Simulation summary

Cl replacing Al at the Σ7 (321) symmetric tilt boundary about [1̄11] in CsCl-type NiAl (Al substitutional site, 1.9 Å off the boundary plane, 1 solute/0.92 nm²) was studied in DFT (r2SCAN) (remark: not checked against measurements; the solute relaxes over 1 Å off that site), where its segregation energy from substitutional solution in the NiAl bulk (negative when the solute is bound) equals -1.42 eV.